formula & case & method & remark & result \\
\hline
a-Si3N4 slab terminated by NH2 (4.3 nm⁻²) and NH (4.3 nm⁻²) & MoCl5 adsorbed on a full inhibitor layer of butylamine (bound by BuNH2 → C4H11N*; 1.7 per nm²), less one molecule per cell,, surface cell area 1.16 nm², p = 10 Pa & transition-state theory on r²SCAN+rVV10 & not checked against measurements; a better pose may have been missed; one patch of a glass that a learned potential made; the slab has a lower form; with estimated vibrations & lg θ_eq for molecular adsorption at 400 °C, with no reactions considered -1.1 \\
amorphous SiO2 with 4.1 OH per nm², carrying the product of O-H* + Ru(PhEt)(Et-chd) → O-Ru(PhEt)(Et-chd·H)* & H2 adsorbed, 1.45 nm² cell, gas at 10 Pa & transition-state theory on r²SCAN+rVV10 & not checked against measurements; one patch of a glass that a learned potential made; the precursor's own reaction is doubtful; the slab has a lower form & lg θ_eq for molecular adsorption at 250 °C, with no reactions considered -8.1 \\